Hg2SeS (I-42d) by r2SCAN+SOC (remark: The undoped crystal's own electrons and holes change the coefficient by 10 μV/K or more up to 10¹⁹ per cm³ at 300 K, up to 10²⁰ at 600 K and up to 10²⁰ at 900 K, and the second set's often at heavier doping and lower temperature too. Those values, of which some even have their sign reversed, hang on the gap, and on giving electrons and holes the same relaxation time. r2SCAN can close a real gap. HSE06 gives these bands a gap of 0.01 eV) => σa/τ (undoped, 300 K) 0.86 ×10¹⁸ per Ω m s, σa/τ (undoped, 600 K) 2.3 ×10¹⁸ per Ω m s, σa/τ (undoped, 900 K) 4.1 ×10¹⁸ per Ω m s, undoped conductivity σ along lattice vector c divided by scattering time τ at 300 K 0.95 ×10¹⁸ per Ω m s, undoped conductivity σ along lattice vector c divided by scattering time τ at 600 K 2.4 ×10¹⁸ per Ω m s, undoped conductivity σ along lattice vector c divided by scattering time τ at 900 K 4.2 ×10¹⁸ per Ω m s
CaZn2F6 (P-31m), hole-type charge carriers by HSE06+SOC => maximum PF/τ at 300 K 19 ×10¹⁰ W/(m K² s), maximum PF/τ at 600 K 23 ×10¹⁰ W/(m K² s), maximum PF/τ at 900 K 21 ×10¹⁰ W/(m K² s)
TlNbOBr4 (C2), hole-type charge carriers by r2SCAN+SOC => max. power factor/τ (Seebeck magnitude ≥ 100 μV/K, T = 300 K) 4.7 ×10¹⁰ W/(m K² s), max. power factor/τ (Seebeck magnitude ≥ 100 μV/K, T = 600 K) 16 ×10¹⁰ W/(m K² s)
wurtzite MgSe, free carriers (electrons) by r2SCAN+SOC => Seebeck coefficient at 600 K and a carrier concentration of 1e+18 cm⁻³ -389 uV/K, Seebeck coefficient at 600 K and a carrier concentration of 1e+19 cm⁻³ -200 uV/K, Seebeck coefficient at 600 K and a carrier concentration of 1e+20 cm⁻³ -64 uV/K
Cu2HgSnTe2Se2 (C2), free carriers (electrons) by HSE06+SOC => Seebeck coefficient at 300 K and a carrier concentration of 1e+18 cm⁻³ -143 uV/K, Seebeck coefficient at 300 K and a carrier concentration of 1e+19 cm⁻³ -77 uV/K, Seebeck coefficient at 300 K and a carrier concentration of 1e+20 cm⁻³ -47 uV/K
ZnSnP2 (P-4m2) by r2SCAN => cell volume per atom 22.6 Å3/atom
CuCNH2S2 (P212121) by r2SCAN (remark: without LO-TO splitting) => maximum zone-center phonon frequency (no LO-TO splitting) 3528 cm⁻¹
spinel CdAl2S4, hole-type charge carriers by HSE06+SOC => Seebeck coefficient at 900 K and a carrier concentration of 1e+18 cm⁻³ 789 uV/K, Seebeck coefficient at 900 K and a carrier concentration of 1e+19 cm⁻³ 590 uV/K, Seebeck coefficient at 900 K and a carrier concentration of 1e+20 cm⁻³ 392 uV/K, Seebeck coefficient at 900 K and a carrier concentration of 1e+21 cm⁻³ 194 uV/K